According to RPBE//PBE0-D3(BJ), the gas-phase reaction AlH2(iPr-amd) → AlH2(CH3) + CH3CH(CH3)NCNCH(CH3)CH3 (iPr-amd: N,N'-diisopropylacetamidinate) (remark: not checked against measurements) has an enthalpy of reaction at 298 K of 196.1 kJ mol⁻¹. At the CCSD(T)//PBE0-D3(BJ) level, the gas-phase reaction SiClF3 → SiF3 + Cl shows an enthalpy of reaction at 298 K of 488.2 kJ mol⁻¹. According to ωB97M-V/SMD//B3LYP-D4, OH⁻-induced splitting of ZrF$_3$-OZr(OH)$_3$ (ZrO$_2$ model cluster) at its Zr–O bond under aqueous conditions (3 further explicit waters, etchant at 1 mol/L, hydrolysis) (remark: this method missed its lab check; includes the metal's uptake of water; the metal may hold too few waters; forms with a further bridge, which can be much lower, were left out) has a reactant complex (RC) electronic energy relative to infinitely separated reactants of -227.8 kJ mol⁻¹, a transition-state electronic energy for Zr–O bond cleavage relative to separated reactants of -164.7 kJ mol⁻¹ and an electronic energy of the product complex relative to the isolated reactants of -199.0 kJ mol⁻¹. At the r2SCAN meta-GGA level, the phosphorus-phosphorus pair (P$_{\mathrm{Si}}$–P$_{\mathrm{Si}}$) in β-Si$_3$N$_4$ (charge -2, C1 symmetry, atom: the defect's P, with 4 N as neighbours) (remark: further local modes may be missing) shows a highest local vibrational mode (LVM) frequency with only this atom allowed to move of 760 1/cm, an Einstein-oscillator wavenumber ν̃_E for one atom vibrating along its second-stiffest axis in an otherwise rigid lattice of 583 1/cm and a single-atom vibrational frequency in the softest direction with all other atoms frozen of 562 1/cm. At the PBEsol on r²SCAN+rVV10 geometries level, a freestanding (100)-oriented rutile TiO$_2$ (P42/mnm) film 10 cation layers thick (bare) (remark: not checked against measurements) shows a surface formation energy (mean of both faces) of 0.82 J/m² and a magnitude of the vacuum-level offset between the two faces of 0.03 eV. According to HSE06 hybrid DFT, O vacancy near the amorphous HfO$_2$/amorphous In$_3$GaZn$_2$O$_8$ interface (0.5 Å into the amorphous In3GaZn2O8 from interface 1, at a site bonded to 1 Ga + 1 Hf + 1 Zn) (remark: one site in one model) has a spin-only total magnetic moment of the supercell, charge state +2 of 0.00 Bohr magnetons and a closest Ga···Hf approach across the vacancy at charge state +2 of 3.36 angstrom. According to rev-vdW-DF2, the reaction Ni(iPr-amd)2(g) + 2/3 Si3H8(g) → NiSi2(s) + 2 CH3CH(CH3)NCCH2(g) + 2 CH3CN(g) + C2H2(g) + 20/3 H2(g) (iPr-amd: N,N'-diisopropylacetamidinate) (remark: this method missed its lab check, putting depositions too far uphill) has an electronic energy of reaction of 7.10 eV, a reaction free energy at 200 °C with each gas at 1 bar of -1.12 eV, a reaction free energy at 300 °C with each gas at 1 bar of -2.54 eV and a reaction free energy at 400 °C with each gas at 1 bar of -3.97 eV. According to LAK on r²SCAN geometries, an O atom (bonded to 1 Ga and 3 Zn; 3.78 Å from the defect) at interstitial H (charge -1; as H on metal; nearest metals Ga at 1.6 Å, Zn at 2.1 Å, In at 2.7 Å, Zn at 3.2 Å and Ga at 3.3 Å) in amorphous In-Ga-Zn oxide (In:Ga:Zn = 1:3:6) (remark: such values missed their lab check; a learned potential made the glass; usually not the lowest form at this charge; includes a lasting rearrangement of the glass) has a ¹⁷O NMR quadrupolar coupling parameter C_Q of 3.37 MHz. At the transition-state theory on r²SCAN+rVV10 level, the Cu monomer on Ta(110) with a quarter of the first-layer atoms replaced by Mg (remark: not checked against measurements; the added element's arrangement is assumed) shows a jump rate per path along the easiest diffusion direction at 25 °C of 0.19 s⁻¹, a jump rate per path along the easiest diffusion direction at 100 °C of 84 s⁻¹, a jump rate per path along the easiest diffusion direction at 250 °C of 87000 s⁻¹ and a jump rate per path along the easiest diffusion direction at 400 °C of 4e+06 s⁻¹. At the DFT (PBEsol) level, the band of the antisymmetric Ge-H stretch of GeH3 bonded to Ge (one mode per cell) at the reacting site before the step GeH3* → GeH* + H2(g) (at two bonded surface atoms (Ge-GeH3 and Ge-H)) on otherwise hydrogen-covered silicon (110) face (1.3 nm² cell) shows an average length of the stretching bonds of 1.539 angstrom. At the optB88-vdW//rev-vdW-DF2 level, the reaction CH3C(C)CH2* + O* → CH3C(C)CH* + OH* on Ru(0001) (remark: not checked against measurements) shows a ΔE of reaction with adsorbates at infinite separation of 0.50 eV. According to RPBE//r²SCAN+rVV10, the reaction Cu* + DME(g) → Cu(DME)* (DME = 1,2-dimethoxyethane) at a top Cu atom (originally bonded to 4 Cl) on CuCl2(001) (1.67 nm² cell) (remark: not checked against measurements; a lower magnetic state may exist; a state may be metastable; its electronic state is in doubt) has a ligand uptake energy (negative = exothermic) of 0.96 eV.